| formula | case | method | remark | result |
|---|---|---|---|---|
| an O vacancy near the interface of Hf0.5Zr0.5O2/SiO2 on Si(001) | 4.6 Å into the amorphous Hf0.5Zr0.5O2 from interface 2, the first interface of SiO2 with Hf0.5Zr0.5O2, at a site bonded to 2 Hf + 1 Zr | HSE06 | one site in one model; one charge is only metastable; the glass itself may hold the carrier; not converged with the cell's size; a lower structure may be missing; this method missed its lab check; includes rebonding | 1D configuration coordinate offset ΔQ, charge states +2/+1 7.4 amu^½ Å |
| the gas-phase ligand exchange W(CH3)F5 + Al(CH3)3 → W(CH3)2F4 + Al(CH3)2F | - | transition-state theory with Eckart tunneling on PW6B95-D3(BJ)//ωB97X-D3(BJ) (ωB97X-V for some structures) | not checked against measurements; in ωB97M-V at 300 °C it's limited by collisions, so only an upper bound; overstated, as the saddle lies below the reactants | log10 of the high-pressure-limit rate constant (cm³ molecule⁻¹ s⁻¹) at 100 °C -9.5; log10 of the high-pressure-limit rate constant (cm³ molecule⁻¹ s⁻¹) at 200 °C -9.5; log10 of the high-pressure-limit rate constant (cm³ molecule⁻¹ s⁻¹) at 300 °C -9.4; log10 of the high-pressure-limit rate constant (cm³ molecule⁻¹ s⁻¹) at 400 °C -9.5 |
| bilayer of GaSe-type GaInS2 (S-In-Ga-S from the bottom) on SnSe2 sliding from AbC AbbA to AbC BccB stacking | sites lettered from the bottom, anions in capitals, strained to a common lattice | HSE06-D3(BJ) on r2SCAN+rVV10 geometries | not checked against measurements | change in the vacuum-to-vacuum electric potential difference, top minus bottom -3.8 mV; magnitude of ΔP_2D/2 on switching (out-of-plane dipole per unit area) 0.017 pC/m |
| α-quartz SiO2(10-10) with 7.6 vicinal SiOH/nm² | band of the O-H stretch of hydrogen-bonded OH bonded to Si (the lower in wavenumber of 2 such; one mode per cell) at the reacting site after the step O-H* + HfCl4 → O-HfCl3* + HCl, 1.3 nm² cell | PBEsol | not checked against measurements; the product may have lower forms; rough, from few k-points | infrared band strength per cell, summed over the two in-plane axes 790 km/mol |
| Si–O bond cleavage of Si(OH)3–OSi(CH3)3 by HF in aqueous solution (cluster model of a silylated oxide or low-k dielectric film) | 3 further explicit waters, etchant at 1 mol/L, associative path | r2SCAN-D4/SMD//B3LYP-D4 | this method missed its lab check; the change with temperature is unreliable | per-bond log10 TST rate (rate in s⁻¹) for 1 M etchant at T = 80 °C 3.2 |
| reaction TiF4* + H* → TiF3* + HF* on Si/Ti-terminated C54-TiSi2(131) (axes a < b < c) | - | optB88-vdW//rev-vdW-DF2 | this method puts whole depositions too far uphill | ΔE of reaction with adsorbates at infinite separation 0.64 eV |
| amorphous Si3N4 with NH2 and NH surface densities of 4.3 and 4.3 nm⁻² | etch step (*N)3SiF + HCl(g) → (*N)2SiClF + *NH (HCl breaking the Si-N back bond), at the Si that starts bonded to F at 1.60, N at 1.73, N at 1.76 and N at 1.78 Å, whose 1.73 Å bond breaks, 1.16 nm² cell | rev-vdW-DF2//r2SCAN+rVV10 | r2SCAN+rVV10 missed its lab check on barriers; a higher saddle may lie on the way; a lower path may exist; its edge-sharing tetrahedra may be unusually reactive; one patch of a glass that a learned potential made; one site of one small amorphous model; the surface is metastable, as it has a lower form | barrier height relative to the separated reactants 0.49 eV |
| non-crystalline In–Ga–Zn oxide with [In]:[Ga]:[Zn] = 1:2:1 | O atom (of those within 4 Å) whose 1s level changes most at an O vacancy (charge +2) | LAK on r2SCAN geometries | such values missed their lab check; a learned potential made the glass; some sites aren't minima in HSE06; some sites include a lasting rearrangement of the glass | ⟨abs(C_Q)⟩ of ¹⁷O over 3 sites bonded to 3 Ga 5.41 MHz; mean abs(C_Q) of ¹⁷O bonded to 2 In and 1 Ga (3 sites) 4.77 MHz; mean abs(C_Q) of ¹⁷O bonded to 1 In and 2 Ga (3 sites) 4.82 MHz; magnitude of the ¹⁷O quadrupole coupling constant C_Q (e²qQ/h), mean of 4 sites bonded to 1 In, 2 Ga and 1 Zn 3.31 MHz |